With rev-vdW-DF2, we obtain for the band of the symmetric N-C stretch of CH3 bonded to N (one mode per cell) at the reacting site after the step N-Hf(NH2)(NMe2)2* + NH3 → N-Hf(NH2)2(NMe2)* + HNMe2 (earlier: Hf(NMe2)4 binds at N-H and loses NMe2 as HNMe2, then NH3 replaces the grafted group's NMe2 with NH2, releasing HNMe2) on β-Si3N4(0001) with surface densities of 6.0 nm⁻² for NH2 and 6.0 nm⁻² for NH (1.5 nm² surface cell) (remark: not checked against measurements; the product may have lower forms) an I_IR per cell (E ⊥ surface) of 0.1 km/mol.